[r2SCAN] Pd5Ti3 [#123], chromium substituting for titanium (Cr_Ti) (next to 10 Pd and 4 Ti), on 1 of 12 sublattice sites: lattice constant a = 3.276 Å, lattice constant c = 11.46 Å, mean distance from the doped site to its 14 nearest neighbours = 2.911 Å, change in volume per atom = -0.220 %
[TASK] AuAlClBr3 [P1], sheet, 2 layers: calculated band gap = 3.83 eV
[HSE06] CoInSc3 (10-10) [#194], 11.8 Å thick layer: density of states within about 0.2 eV of the Fermi level = 0.585 states/eV per atom
[PBEsol] BC3Sc3 [#123], neutral vacant boron site (Va_B), periodic cell with 28 atoms: density of states within about 0.4 eV of the Fermi level = 0.339 states/eV per atom
[r2SCAN] Sn8GeSi7 [P-4], As substituting for Sn (site 2 of 4), 1 in 16 (remark: doubtful): substitution energy = 0.25 eV
[MS-PBEl] V [Pm-3n], (001) surface, 11.2 Å film: density of states within about 0.2 eV of the Fermi level = 1.426 states/eV per atom
[MACE-MPA-0 (machine-learned potential)] CoIr2Ru (1 1 0) [#123], 3.8 Å thick layer: surface energy = 2.65 J/m2
[HSE06] Au2Pd3Sn2 (0 0 1) [#12], 6.5 Å thick layer: calculated band gap = 0.00 eV